DFT results

formula & symmetry & system & experiment & theory & remark & E$_f$ [eV atom⁻¹] \\
\hline
orthorhombic MoWCo$_8$Pt$_2$ & Pmn2$_1$, No. 31 & 2 + 2 superlattice & - & DFT (PBEsol) & - & -0.05 \\
tetragonal LaZnAl$_2$Ge & I4mm, No. 107 & - & - & DFT (PBEsol) & - & -0.48 \\
monoclinic AgLaPdPtAl$_2$ & P2/m, No. 10 & 1 + 1 superlattice & - & N12 & - & -0.75 \\
tetragonal Li$_2$Nb$_2$FeRuPb$_2$ & P$\bar{4}$m2, No. 115 & 1 + 1 superlattice & - & r2SCAN meta-GGA & - & -0.01 \\
orthorhombic TiNbMoCu & Pmmm, No. 47 & 2 + 2 superlattice & - & r2SCAN meta-GGA & - & -0.07 \\
monoclinic SnPtSSe$_3$ & Cm, No. 8 & - & - & RPA@r2SCAN & - & -0.47 \\
trigonal Na$_2$SrSeS & P3m1, No. 156 & 1 + 1 superlattice & - & r2SCAN meta-GGA & - & -1.71 \\
tetragonal PtMn$_2$Ni$_2$ & P4/m, No. 83 & 1 + 1 superlattice & - & PET-OMat-S (machine-learned potential) & - & -0.18 \\
Hf2Zr2CN2 & P2 & 2 + 2 superlattice & - & r2SCAN meta-GGA & - & -1.47 \\
rhombohedral ZrTl$_3$Cd$_3$ & R3m, No. 160 & 2 + 2 superlattice & - & r2SCAN meta-GGA & - & -0.02 \\
monoclinic AgGa$_2$S$_3$Br & Cm, No. 8 & - & - & DFT (PBEsol) & - & -0.64 \\
TaMo4 & I4/m & - & - & r2SCAN meta-GGA & - & -0.11 \\
VMoWSi3C6 & P3m1 & 2 + 2 superlattice & - & DFT (PBEsol) & - & 0.19 \\
rhombohedral TiSeHBr & R3m, No. 160 & - & - & TM & doubtful: it includes the strain energy of another functional's geometry & -1.05 \\
L12 NbIr$_3$ & - & - & - & r2SCAN meta-GGA & - & -0.69 \\
tetragonal MgSiAsP & P$\bar{4}$, No. 81 & 2 + 2 superlattice & - & PBEsol+D3(BJ) & doubtful: it includes the strain energy of another functional's geometry & -0.31 \\
orthorhombic WCo & Pmma, No. 51 & - & - & DFT (PBEsol) & - & 0.01 \\
CaMgSn2O6 & C2/m & 2 + 2 superlattice & - & r2SCAN meta-GGA & - & -2.30 \\
TiPt2Se3S3 & R3 & 1 + 1 superlattice & - & rev-vdW-DF2 & - & -0.65 \\
cubic ordered Hf$_{0.5}$Ti$_{0.5}$Cr$_2$ & F$\bar{4}$3m, No. 216 & 1 + 1 superlattice & - & DFT (PBEsol) & - & -0.10 \\
TiCu2 & P6/mmm & - & - & RPA@r2SCAN & - & -0.07 \\
monoclinic GeS$_2$ & P2$_1$/c, No. 14 & - & GeS2 (phase not stated): formation enthalpy = -125.4 kJ/mol (298 K) & r2SCAN-L & doubtful: it includes the strain energy of another functional's geometry & -0.39 \\
orthorhombic Cr$_2$Ru$_5$Rh$_5$ & Pmma, No. 51 & 2 + 2 superlattice & - & SevenNet-0 (machine-learned potential) & doubtful: it relaxed to a cell whose proportions differ from the given one's by over 8% & 0.06 \\
tetragonal ZrV$_2$Mn & P4/mmm, No. 123 & - & - & BEEF-vdW & - & 0.01 \\